Computed values

H₂* + O* → OH* + H* over Ru(0001) at an O precoverage of 7.9 per nm², 1.02 nm² cell by r2SCAN+rVV10//rev-vdW-DF2 (remark: the same calculation in rev-vdW-DF2 missed its lab check on clean surfaces' barriers) => reaction barrier referenced to the separately adsorbed reactants 0.75 eV, Ea of the reverse step, with the products adsorbed apart as the reference 1.00 eV, ΔΔE_TS (covered − clean, each vs. gas phase) 0.69 eV
the reaction MoO2Br2* + SiH3* → MoO2Br* + SiH3Br* on Mo(111) by rev-vdW-DF2 (remark: this method missed its lab check; only an estimate, as no saddle converged) => reaction barrier referenced to the separately adsorbed reactants 2.22 eV
step in which adsorbed IrF₆ and adsorbed Si react to give adsorbed IrF₅ and adsorbed SiF on Ir(211) by rev-vdW-DF2 (remark: this method missed its lab check) => reaction barrier referenced to the separately adsorbed reactants 0.32 eV
reaction Mo(N(CH3)2)2* + H* → Mo(N(CH3)2)* + HN(CH3)2* on Si-terminated tetragonal MoSi2(112) by optB88-vdW//rev-vdW-DF2 (remark: the same calculation in rev-vdW-DF2 missed its lab check) => reaction barrier referenced to the separately adsorbed reactants 1.78 eV
reaction Cu(C2H5)* + H* → Cu* + C2H6* on Al-terminated θ-CuAl2(001) by rev-vdW-DF2 (remark: this method missed its lab check; a lower minimum lies just before the saddle) => reaction barrier referenced to the separately adsorbed reactants 0.64 eV
reaction Rh(MeCp)(chd)* + O* → Rh(chd)* + cyclo[C(CH3)(O)CHCHCHCH]* on Rh(111), chd: 1,3-cyclohexadiene by rev-vdW-DF2 (remark: this method missed its lab check; the path may rise further; only an estimate, as no saddle converged) => reaction barrier referenced to the separately adsorbed reactants 0.26 eV
F* + NH₃* → HF* + NH₂* on Al-terminated Al₃Ta(110) by r2SCAN+rVV10//rev-vdW-DF2 (remark: the same calculation in rev-vdW-DF2 missed its lab check; a lower minimum lies just before the saddle) => reaction barrier referenced to the separately adsorbed reactants 1.53 eV
IrCl(CO)₃* + AlI₂* -> Ir(CO)₃* + AlClI₂* on Al/Ir-terminated IrAl (110) by optB88-vdW//rev-vdW-DF2 (remark: the same calculation in rev-vdW-DF2 missed its lab check; only an estimate, as no saddle converged; the top lies below the separated reactants or products) => reaction barrier referenced to the separately adsorbed reactants -0.11 eV